- diamond-cubic Ge, (S_{Ge}–Oᵢ) defect complex, at the measured lattice, charge 0, C1 symmetry: DFT (PBEsol) O–Ge separation averaged over 2 neighbours of the defect's oxygen atom (64-site supercell, single-k-point sampling) 1.785 angstrom, S–Ge separation averaged over 2 neighbours of the defect's sulfur atom (64-site supercell, single-k-point sampling) 2.340 angstrom
- amorphous mixed oxide of indium, gallium and zinc in the atomic proportions 4:2:3, In atom (bonded to 5 O and 1 H; to 5 O without the defect; 2.39 Å from the defect) at interstitial H (charge -1; as H on metal; nearest metals Zn at 1.7 Å, Zn at 1.8 Å, In at 2.4 Å, In at 3.2 Å and Ga at 3.2 Å): r2SCAN meta-GGA (remark: not checked against measurements; a learned potential made the glass; usually not the lowest form at this charge; includes a lasting rearrangement of the glass; without the cell's charged background, about 0.2 eV higher per unit of positive charge; with the core hole its sign may differ) initial-state In 1s core-level binding energy shift relative to the In average in the defect-free film 0.03 eV, In 1s binding energy shift without final-state effects, relative to the same atom in the absence of the defect -0.37 eV
- the gas-phase dissociative ionization e⁻ + NiPr2 → (CH3)2CHNC(CH3)2 + H⁺ + 2 e⁻, parent molecule: diisopropylaminyl radical: CCSD(T)//ωB97X-D3(BJ) (remark: not checked against measurements) thermochemical threshold E_th(0 K) 14.78 eV
- fluorine-terminated bixbyite-type In₂O₃(111) with a F surface density of 3.4 nm⁻², reaction In(acac)2* + F* → In vacancy + InF(acac)2(g) at a top In atom (originally bonded to 3 O and 3 F), 1.78 nm² cell: HSE06-D3(BJ)//r2SCAN+rVV10 (remark: not checked against measurements; a state may be metastable) etch product desorption energy 5.20 eV
- a free-standing (101) film of 7 cation layers cut from non-polar orthorhombic (Pbcn) ZrO2, indexed on a 5.0 × 5.6 × 5.2 Å cell, bare: r2SCAN+rVV10 (remark: not checked against measurements; the Pbcn crystal isn't quite a minimum; the k-mesh can miss a band edge) E_vac − E_VBM at the surface with the higher E_vac 6.54 eV, ionisation potential referenced to the lower of the two faces' vacuum levels 5.94 eV, EA (higher-vacuum-level surface) 2.76 eV, depth of the conduction band minimum below the lower of the two surface vacuum levels 2.16 eV, theoretical E_g (counting any surface states) 3.8 eV
- free pair of neutral palladium and rhenium atoms, lowest electronic state found, relative to the separate atoms: scalar-relativistic LDA (remark: not checked against measurements; lacks spin-orbit coupling, which matters here) potential energy of interaction with the atoms 1.1 Å apart 145.3 eV, potential energy of interaction with the atoms 1.2 Å apart 88.02 eV, potential energy of interaction with the atoms 1.3 Å apart 52.83 eV, potential energy of interaction with the atoms 1.4 Å apart 31.17 eV, potential energy of interaction with the atoms 1.5 Å apart 17.93 eV, potential energy of interaction with the atoms 1.6 Å apart 9.913 eV
- fluorine-on-oxygen substitutional defect in amorphous indium-gallium-zinc oxide (In:Ga:Zn molar ratio of 5:1:6), Fermi level at the conduction band minimum, against ½F2 and ½O2: HISS (remark: a learned potential made the glass; not checked against measurements; some sites trap no further electrons; some of its traps are shallow in r2SCAN, and may ionise in a larger cell) formation energy spread (1σ) over sites at charge -1 0.64 eV
- amorphous HfO2 between TaN(001) electrodes, O atom (bonded to 3 Hf at 2.07 to 2.21 Å; 4.2 Å into the amorphous HfO2 from the electrode's outer plane) in a stack: LAK ΔSCF on r2SCAN geometries (remark: atoms' shifts narrowly missed their lab check; one small model of the interface; the oxide's binding energies are probably too high) O 1s core-level binding energy referenced to E_F and calibrated against one experimental peak 531.56 eV
- wurtzite GaN(0001) capacitor with short-circuited W(110) electrodes, 8 cation planes thick, bcc W strained to fit the film, single domain: r2SCAN+rVV10 (remark: not checked against measurements; an interface reacted) out-of-plane strain at the film centre with respect to bulk constrained to the same in-plane lattice 0.0 %
- CuAu-I ordered As₂GaIn, (Sb_{As}–V_{As}) defect complex, an ordered alloy, in the lowest form on its migration path: HSE06 hybrid DFT (remark: a rival form or path lies close; not checked against measurements) relaxation volume (charge state +1, electron reservoir at the VBM) 3.8 Å^3, V_rel (q = +1, E_F = CBM) 20.4 Å^3
- P42/nmc tetragonal ZrO₂ containing 3.12% tin on the metal sites, stress-free, one quasi-random Zr31SnO64 cell: HSE06 on r2SCAN+rVV10 geometries (remark: not checked against measurements) shift of the highest occupied level from its position in the polar Pca2_1 phase, using anion alignment -0.20 eV, conduction-band offset relative to the polar Pca21 phase (anion-aligned) 0.23 eV
- Al (Fm3̄m), F-O complex (off-center substitutional F at the Al site, interstitial O), 108-site supercell: PBEsol on rescaled r2SCAN geometries (remark: not checked against measurements; takes r2SCAN's k-mesh correction, which is too large for this functional; may include binding to the vacancy beside F; the interaction reaches far, so further shells and periodic images may matter) E_b of the most stable configuration found (E_b > 0 for attraction) 0.306 eV
- an extra Ru atom in amorphous Zn2SiO4, charge 0, mean over cells' lowest sites: r2SCAN meta-GGA (remark: this method missed its lab check; a learned potential made the glass) d_NN of Ru 2.06 angstrom
- near-interface Si dangling bond with three N back-bonds at Si₃N₄ on both polar faces of GaN, 1.0 Å into the amorphous Si3N4 from interface 2, the N face, (000-1), of GaN against Si3N4: HSE06 hybrid DFT (remark: one site in one model; shallow levels aren't counted) most stable defect charge state with the Fermi energy at the valence-band maximum of GaN 1 e, stable charge q at the GaN conduction-band edge Fermi level position 0.00 e
- the aqueous cleavage of the Zn-O bond of Zn(OH)(H2O)2-OZn(OH)(H2O)2 (a cluster model of an oxide of In, Ga, Zn or Sn, such as IGZO or ITO) by two HF, 3 further explicit waters, etchant at 1 mol/L, its parts already together, a path on which the metal first binds the new group: ωB97M-V/C-PCM//B3LYP-D4 (remark: this method missed its lab check; includes the metal's uptake of water; the metal may hold too few waters; forms with a further bridge, which can be much lower, were left out) Gibbs free energy change from the separated reactants to the product complex at 25 °C -56.0 kJ/mol
- gaseous Ru(acnac)3, acnac: 4-methylamino-3-penten-2-onato: ωB97M-V//PBE0-D3(BJ) ground-state multiplicity 2